Computed values

compound; theory; remark; common logarithm of the gas-phase rate coefficient in s⁻¹ at 300 °C, N2 pressure 100 Pa
the gas-phase reaction Al(N(CH3)2)2(EtCp) → AlH(N(CH3)2)(EtCp) + CH3NCH2; transition-state theory on r2SCAN-D4//PBE0-D3(BJ) with Lindemann falloff; the same calculation in ωB97M-V missed its lab check on main-group rates; -1.5